{"compound": "AlN(10-10) with one NH2 on each surface Al atom and one H on each surface N atom", "system": "F atom (bonded to W; one of 6 alike) of intact adsorbed WF6, areal coverage of 1.08 per square nanometer", "method": "r²SCAN ΔSCF on r²SCAN+rVV10 geometries", "remark": "its lab check passed, but had no case like this; at best metastable, as a reacted form is lower; a bond of the surface opens", "F 1s core-level binding energy (CLBE, from the surface's pre-adsorption vacuum level, aligned to one measured peak) [eV]": 688.39}
{"compound": "pristine monoclinic HfO2(-111)", "system": "F atom (in F5W; bonded to W; 2.8 Å above the adsorbate-free surface's top heavy atom) of the adsorbed product of the step WF6 → WF5* + F*, areal coverage of 0.76 per square nanometer", "method": "PBEsol ΔSCF on r²SCAN+rVV10 geometries", "remark": "its lab check passed, but had no case like this; the product may have lower forms", "F 1s core-level binding energy (CLBE, from the surface's pre-adsorption vacuum level, aligned to one measured peak) [eV]": 690.09}
{"compound": "hydroxylated hexagonal La2O3(0001), with 10.0 OH per nm²", "system": "F atom (in ClF, which has no bond to the surface; bonded to Cl) of reacted ClF3 (split into ClF2 (on La) and F (on La)), coverage 0.83 per nm²", "method": "PBEsol ΔSCF on r²SCAN+rVV10 geometries", "remark": "its lab check passed, but had no case like this; one of several forms of this termination; the surface is metastable, as it has a lower form; other products may be lower; a little less sure, as it converged slowly", "F 1s core-level binding energy (CLBE, from the surface's pre-adsorption vacuum level, aligned to one measured peak) [eV]": 688.75}
{"compound": "bare CoSi2(111), ending in a Si-Co-Si trilayer", "system": "F atom (bonded to Mo; 3.7 Å above the adsorbate-free surface's top heavy atom; one of 2 alike) of intact adsorbed MoF6, coverage 0.91 per nm²", "method": "r²SCAN ΔSCF on r²SCAN+rVV10 geometries", "remark": "its lab check passed, but had no case like this; partly dissociated, with a bond stretched by over 18%; at best metastable, as a reacted form is lower", "F 1s core-level binding energy relative to EF (calibrated against one experimental peak) [eV]": 683.36}
{"compound": "GaAs(110), with one OH on each top Ga and one H on each top As", "system": "F atom (in F5W; bonded to W; F-W 1.85 Å; one of 4 alike) of the adsorbed product of the step O-H* + WF6 → O-WF5* + HF, coverage 0.74 per nm²", "method": "r²SCAN ΔSCF on r²SCAN+rVV10 geometries", "remark": "its lab check passed, but had no case like this; the surface is metastable, as it has a lower form; the product may have lower forms; less sure, as electrons probably drifted into a level that the hole pulls down", "F 1s core-level binding energy (CLBE, from the surface's pre-adsorption vacuum level, aligned to one measured peak) [eV]": 690.42}
{"compound": "clean C54 TiSi2(001) surface", "system": "F atom (bonded to Ti of the surface) of reacted TaF5 (split into F4Ta (on Si and Ti) and F (on Ti)), areal coverage of 0.64 per square nanometer", "method": "PBEsol ΔSCF on r²SCAN+rVV10 geometries", "remark": "its lab check passed, but had no case like this; the thin slab distorts; the surface is metastable, as it has a lower form; other products may be lower", "F 1s core-level binding energy relative to EF (calibrated against one experimental peak) [eV]": 683.73}
{"compound": "SH- and H-passivated Ge(100)-2×1 (one of each per dimer, SH lining one side of the row and H the other)", "system": "F atom (in F5W; bonded to W; F-W 1.89 Å) of the adsorbed product of the step S-H* + WF6 → S-WF5* + HF, areal coverage of 0.78 per square nanometer", "method": "HSE06 ΔSCF on r²SCAN+rVV10 geometries", "remark": "its lab check passed, but had no case like this; the product may have lower forms; less sure, as electrons probably drifted into a level that the hole pulls down", "F 1s core-level binding energy (CLBE, from the surface's pre-adsorption vacuum level, aligned to one measured peak) [eV]": 689.42}
{"compound": "β-Si3N4 (0001) surface holding 6.0 F atoms and 6.0 NH species per nm²", "system": "surface F atom (bonded to Hf of the adsorbate; accepting 2 H bonds from N; 0.7 Å above the adsorbate-free surface's top heavy atom) beside reacted HfCp2Me2 (split into C11H13FHf (with F from the slab, with no bond to the surface) and CH3 (on Si)), areal coverage of 0.67 per square nanometer", "method": "r²SCAN ΔSCF on r²SCAN+rVV10 geometries", "remark": "its lab check passed, but had no case like this; other products may be lower", "F 1s core-level binding energy (CLBE, from the surface's pre-adsorption vacuum level, aligned to one measured peak) [eV]": 689.79}
{"compound": "bare Pd(111)", "system": "F atom (bonded to 3 Pd of the surface; one of 2 alike) of reacted F2 (split into 2 × F (on Pd)), coverage 0.95 per nm²", "method": "RPBE ΔSCF on r²SCAN+rVV10 geometries", "remark": "its lab check passed, but had no case like this; other products may be lower", "F 1s core-level binding energy relative to EF (calibrated against one experimental peak) [eV]": 682.04}
{"compound": "bare Al(111)", "system": "F atom (bonded to Mo; F-Mo 1.86 Å; one of 2 alike) of intact adsorbed MoF6, coverage 0.91 per nm²", "method": "r²SCAN ΔSCF on r²SCAN+rVV10 geometries", "remark": "its lab check passed, but had no case like this; at best metastable, as a reacted form is lower; a charge-transfer final state, so the main line may lie higher", "F 1s core-level binding energy relative to EF (calibrated against one experimental peak) [eV]": 683.53}
{"compound": "amorphous HfO2 between TiN(001) electrodes", "system": "added F atom (bonded to 2 Hf at 2.14 Å and 1 Ti at 2.17 Å; 2.0 Å into the amorphous HfO2 from the electrode's outer plane) at F on O's site (2.0 Å into the amorphous HfO2 from the electrode's outer plane) in a stack", "method": "PBEsol ΔSCF on r²SCAN geometries", "remark": "atoms' shifts narrowly missed their lab check; one small model of the interface; the stack has a lower, rebuilt form; the oxide's binding energies are probably too high", "F 1s BE (vs. EF, calibrated to one measured line) [eV]": 686.82}
{"compound": "pristine surface of amorphous Al2O3", "system": "F atom (bonded to Al of the surface) of reacted WF6 (split into F5W (on Al and O) and F (on Al)), areal coverage of 0.90 per square nanometer", "method": "r²SCAN ΔSCF on r²SCAN+rVV10 geometries", "remark": "its lab check passed, but had no case like this; one small patch, and a learned potential made the glass; other products may be lower", "F 1s core-level binding energy (CLBE, from the surface's pre-adsorption vacuum level, aligned to one measured peak) [eV]": 690.54}
{"compound": "pristine (10-10)-oriented slab of wurtzite-phase ZnO", "system": "F atom (in F5W; bonded to W, and to Zn of the surface) of the adsorbed product of the step WF6 → WF5* + F*, areal coverage of 0.75 per square nanometer", "method": "HSE06 ΔSCF on r²SCAN+rVV10 geometries", "remark": "its lab check passed, but had no case like this; the product may have lower forms; less sure, as electrons probably drifted into a level that the hole pulls down", "F 1s core-level binding energy (CLBE, from the surface's pre-adsorption vacuum level, aligned to one measured peak) [eV]": 691.29}
{"compound": "surface-hydroxylated anatase TiO2(001) (4.7 OH_t/nm²)", "system": "F atom (bonded to Cl) of intact adsorbed ClF3, areal coverage of 0.78 per square nanometer", "method": "HSE06 ΔSCF on r²SCAN+rVV10 geometries", "remark": "its lab check passed, but had no case like this; the real surface's full reconstruction is left out; partly dissociated, with a bond stretched by over 18%; less sure, as electrons probably drifted into a level that the hole pulls down", "F 1s core-level binding energy (CLBE, from the surface's pre-adsorption vacuum level, aligned to one measured peak) [eV]": 689.47}
{"compound": "clean Ru(0001)", "system": "F atom (bonded to Ti) of intact adsorbed TiF4, areal coverage of 0.99 per square nanometer", "method": "r²SCAN ΔSCF on r²SCAN+rVV10 geometries", "remark": "its lab check passed, but had no case like this", "F 1s core-level binding energy relative to EF (calibrated against one experimental peak) [eV]": 683.86}
{"compound": "bare r-SnO2(110) (rutile phase)", "system": "F atom (in F5Mo; bonded to Mo; F-Mo 1.82 Å; one of 3 alike) of reacted MoF6 (split into F5Mo (on O and Sn) and F (on Sn)), areal coverage of 0.78 per square nanometer", "method": "r²SCAN ΔSCF on r²SCAN+rVV10 geometries", "remark": "its lab check passed, but had no case like this; other products may be lower; less sure, as electrons probably drifted into a level that the hole pulls down", "F 1s core-level binding energy (CLBE, from the surface's pre-adsorption vacuum level, aligned to one measured peak) [eV]": 691.93}
{"compound": "hydrogen-terminated silicon (111) with one hydrogen atom on each outermost silicon atom", "system": "F atom (bonded to Ta; F-Ta 1.84 Å) of intact adsorbed TaF5, areal coverage of 0.87 per square nanometer", "method": "HSE06 ΔSCF on r²SCAN+rVV10 geometries", "remark": "its lab check passed, but had no case like this", "F 1s core-level binding energy (CLBE, from the surface's pre-adsorption vacuum level, aligned to one measured peak) [eV]": 691.63}
{"compound": "clean GaN(10-10)", "system": "F atom (bonded to B, and to Ga of the surface) of intact adsorbed BF3, areal coverage of 1.01 per square nanometer", "method": "HSE06 ΔSCF on r²SCAN+rVV10 geometries", "remark": "its lab check passed, but had no case like this; partly dissociated, with a bond stretched by over 18%", "F 1s core-level binding energy (CLBE, from the surface's pre-adsorption vacuum level, aligned to one measured peak) [eV]": 690.69}
{"compound": "amorphous SiO2 with 4.1 OH per nm²", "system": "F atom (in F2Ge; bonded to Ge; one of 2 alike) of the adsorbed product of the step O-H* + O-GeF3* → (O)2GeF2* + HF (earlier: GeF4 binds at O-H and loses F as HF), coverage 0.69 per nm²", "method": "PBEsol ΔSCF on r²SCAN+rVV10 geometries", "remark": "its lab check passed, but had no case like this; one small patch, and a learned potential made the glass; the surface is metastable, as it has a lower form; the product may have lower forms", "F 1s core-level binding energy (CLBE, from the surface's pre-adsorption vacuum level, aligned to one measured peak) [eV]": 692.71}
{"compound": "Al2O3/Si(001) interface", "system": "added F atom (bonded to 1 Si at 1.60 Å; 0.4 Å into the amorphous Al2O3 from the interface) at a Si dangling bond (backed by two Si and one O) with added F (charge 0; 0.2 Å into the Si from the interface) in a stack", "method": "HSE06 ΔSCF", "remark": "atoms' shifts narrowly missed their lab check; one small model of the interface", "F 1s peak position in binding energy (zero at the Si VBM, one-point experimental calibration) [eV]": 685.11}
{"compound": "amorphous HfO2 on amorphous In2O3", "system": "added F atom (bonded to 3 In at 2.30 to 2.35 Å; 3.3 Å into the amorphous In2O3 from the interface) at an O vacancy with added 2 F (charge 0; 5.5 Å into the amorphous In2O3 from the interface) in a stack", "method": "r²SCAN ΔSCF on HSE06 geometries", "remark": "atoms' shifts narrowly missed their lab check; one small model of the interface; includes a wider rearrangement of the stack", "F 1s photoelectron binding energy Eb (from the a-In2O3 valence-band top, scale anchored to one experimental line) [eV]": 682.10}
{"compound": "clean TiN(100)", "system": "F atom (bonded to C, and to Ti of the surface; one of 2 alike) of intact adsorbed CH2F2, areal coverage of 0.86 per square nanometer", "method": "RPBE ΔSCF on r²SCAN+rVV10 geometries", "remark": "its lab check passed, but had no case like this; the hole is probably overscreened in this small cell", "F 1s core-level binding energy relative to EF (calibrated against one experimental peak) [eV]": 688.74}
{"compound": "HfO2/SiO2 on Si0.75Ge0.25(001) strained to Si", "system": "added F atom (bonded to 1 Si at 1.60 Å; 0.4 Å into the amorphous SiO2 from the Si0.75Ge0.25/SiO2 interface at the channel's upper face) at a Si dangling bond (backed by one Ge, one O and one Si) with added F (charge 0; 0.2 Å into the Si0.75Ge0.25 from the Si0.75Ge0.25/SiO2 interface at the channel's upper face) in a stack", "method": "HSE06 ΔSCF", "remark": "atoms' shifts narrowly missed their lab check; one small model of the interface; the alloy is an ordered stand-in", "F 1s core-level energy below the Si0.75Ge0.25 valence band maximum, with one-point calibration to experiment [eV]": 685.36}
{"compound": "clean Mo(110)", "system": "F atom (bonded to C, and to Mo of the surface; one of 2 alike) of intact adsorbed CF3, areal coverage of 0.89 per square nanometer", "method": "r²SCAN ΔSCF on r²SCAN+rVV10 geometries", "remark": "its lab check passed, but had no case like this", "F 1s core-level binding energy relative to EF (calibrated against one experimental peak) [eV]": 686.36}